| Crystal | Space group | Theory | Result |
|---|---|---|---|
| monoclinic AlNi2Mg2 | C2/c, no. 15 | r2SCAN meta-GGA | E_form -0.27 eV atom⁻¹ |
| tetragonal Pd2OF2 | I41/amd, no. 141 | r2SCAN meta-GGA | ⟨V_Bader⟩(Pd) 20.1 Å³; ⟨V_Bader⟩(O) 9.8 Å³; ⟨V_Bader⟩(F) 16.1 Å³ |
| tetragonal RhRuHfGe | I-4m2, no. 119 | r2SCAN meta-GGA | reflectivity (450 nm) 50 %; reflectivity (550 nm) 47 %; reflectivity (633 nm) 46 %; reflectivity (650 nm) 45 % |
| monoclinic C14H18N4 | Pc, no. 7 | r2SCAN+rVV10 | c-axis hole effective mass 5.7 mₑ; hole eff. mass (b direction) 16 mₑ; hole effective mass perpendicular to the bc plane 22 mₑ |
| Sr2Rh2Al | C2/c | r2SCAN meta-GGA | average QTAIM charge of Sr 1.26 e; average QTAIM charge of Rh -1.92 e; average QTAIM charge of Al 1.32 e |
| cubic Zn4RuHf | F-43m, no. 216 | r2SCAN meta-GGA | ⟨V_Bader⟩(Hf) 13.8 Å³; ⟨V_Bader⟩(Ru) 20.0 Å³; ⟨V_Bader⟩(Zn) 12.9 Å³ |
| monoclinic TaAg3I2F6 | C2/m, no. 12 | r2SCAN shifted to the HSE06 gap | long-wavelength index of refraction 1.88; electronic dielectric constant 3.52; index of refraction n for 589 nm light 1.93; Δn (long-wavelength limit) 0.118; Δn at 589 nm 0.133; Abbe coefficient 24 |
| monoclinic Na2OsO7 | P21, no. 4 | r2SCAN meta-GGA | c-axis hole effective mass 7.1 mₑ |
| orthorhombic BeKP | Pnma, no. 62 | r2SCAN meta-GGA | hole eff. mass (b direction) 0.18 mₑ; mh* (∥ a) 28 mₑ |
| scheelite-type zirconium orthosilicate | - | r2SCAN meta-GGA | number of 4d electrons per zirconium atom in filled states 1.7; mean energy of the filled zirconium 4d states measured from the valence band edge -3.75 eV; number of 3p electrons per silicon atom in filled states 0.8; mean energy of the filled silicon 3p states measured from the valence band edge -4.66 eV; number of 2p electrons per oxygen atom in filled states 5.0; mean energy of the filled oxygen 2p states measured from the valence band edge -2.84 eV |
| tetragonal SnIn7Sr2 | P-4m2, no. 115 | r2SCAN meta-GGA | minimum In–In interatomic distance 2.78 Å; dNN(In–Sn) 2.96 Å; dNN(Sr–In) 3.80 Å |
| triclinic C15H17N5O2 | P-1, no. 2 | r2SCAN+rVV10 | average QTAIM charge of C 0.37 e; average QTAIM charge of H 0.05 e; average QTAIM charge of O -1.20 e; average QTAIM charge of N -0.82 e |
| triclinic ZrCa4N4 | P-1, no. 2 | r2SCAN meta-GGA | valence-band separation Ev1 − Ev2 0.04 eV |
| rhombohedral ordered Ba1.5Sr0.5ZnWO6 | R3m, no. 160 | r2SCAN meta-GGA | CBM effective mass 1.70 mₑ |
| orthorhombic PtRuFeTa | Pmmm, no. 47 | r2SCAN meta-GGA | volume per atom 14.5 Å³ per atom |
| rhombohedral YKTeSe | R3m, no. 160 | HSE06 hybrid DFT | computed minimum direct band gap 3.05 eV; computed band gap with SOC 1.82 eV; computed min. direct gap (incl. SOC) 2.94 eV |